Calculated properties

SrNi3C4O12 in R32, No. 155
functional: r2SCAN+U and HSE06
k²_max (thickness-shear mode): 7.2 %
largest thin-film piezoelectric coefficient e31,f: 0.84 C/m²
maximum thin-film energy harvesting figure of merit: 9.9 GPa

KZnCO3F in P-6c2, No. 188
functional: DFT (r2SCAN)
k²_max (thickness-shear mode): 0.6 %
largest thin-film piezoelectric coefficient e31,f: 0.15 C/m²
maximum thin-film energy harvesting figure of merit: 0.37 GPa

Mg2SnSiAs4 in I-4
functional: r2SCAN+rVV10 and r2SCAN
k²_max (thickness-shear mode): 0.4 %
largest thin-film piezoelectric coefficient e31,f: 0.14 C/m²
maximum thin-film energy harvesting figure of merit: 0.2 GPa

Ti3V2WP6O24 in R3, No. 146
functional: r2SCAN+U and HSE06
k²_max (thickness-shear mode): 0.1 %
largest thin-film piezoelectric coefficient e31,f: 0.10 C/m²
maximum thin-film energy harvesting figure of merit: 0.13 GPa

AlAgGeSe4 in I-4, No. 82
functional: r2SCAN+rVV10 and r2SCAN
k²_max (thickness-shear mode): 1.0 %
largest thin-film piezoelectric coefficient e31,f: 0.15 C/m²
maximum thin-film energy harvesting figure of merit: 0.29 GPa

SnZnMgSe4 in I-4, No. 82
functional: r2SCAN+rVV10 and r2SCAN
k²_max (thickness-shear mode): 1.7 %
largest thin-film piezoelectric coefficient e31,f: 0.20 C/m²
maximum thin-film energy harvesting figure of merit: 0.5 GPa

CuCoTeO6 in Pc
functional: r2SCAN+U and HSE06
k²_max (thickness-shear mode): 0.2 %
largest thin-film piezoelectric coefficient e31,f: 0.28 C/m²
maximum thin-film energy harvesting figure of merit: 0.7 GPa

Al3InSb4 in P-43m, No. 215
functional: r2SCAN+rVV10 and r2SCAN
k²_max (thickness-shear mode): 0.1 %
largest thin-film piezoelectric coefficient e31,f: 0.08 C/m²
maximum thin-film energy harvesting figure of merit: 0.1 GPa